Calculated properties

## orthorhombic SrCuZrS₃ [Cmcm, No. 63]
DFT-r2SCAN results
magnetic moment: 0.08 μB per atom

## hexagonal americium(III) chloride (AmCl₃) [P6₃/m, No. 176]
DFT-r2SCAN results
magnetic moment: 1.50 μB per atom

## monoclinic Na₃LaPa₂Te₆ [C2/m, No. 12]
r²SCAN+rVV10 results
magnetic moment: 0.00 μB per atom

## triclinic CaRuO₄ [P1̄, No. 2]
DFT-r2SCAN results
magnetic moment: 0.00 μB per atom

## ScMn3Pt4 [Pmma]
DFT-r2SCAN results
magnetic moment: 0.00 μB per atom

## trigonal CrPaSiO₆ [P3̄1c, No. 163]
r²SCAN+U results
magnetic moment: 0.00 μB per atom

## monoclinic GdIn₃S₆ [P2₁/m, No. 11]
DFT-r2SCAN results
magnetic moment: 0.70 μB per atom

## BaCrSn2F8 [P-1]
r²SCAN+U+rVV10 results
magnetic moment: 0.00 μB per atom